[HSE06] Sb6SeTe8, neutral Sb vacancy (V_{Sb}) (next to 1 Se and 5 Te) in a sheet, 30-atom cell, from the pure elements (remark: doubtful: it includes the strain energy of another functional's geometry): formation energy E_f = 1.58 eV
[r2SCAN] Ga2NiRhSr (space group I-4m2), neutral C at an interstitial site (C_{i}), 25-atom cell, from the pure elements: formation energy E_f = 2.00 eV